Calculated properties

As2Ca2OSr2 (space group Cmm2, orthorhombic), +2% biaxial strain parallel to (100), zero out-of-plane strain
functional: rev-vdW-DF2
electron effective mass m*: 0.29 m_e

Ge2IrNi (space group Pmn2_1, orthorhombic)
functional: DFT-PBE
average DOS within approximately ±0.2 eV of the Fermi level: 0.185 states/eV per atom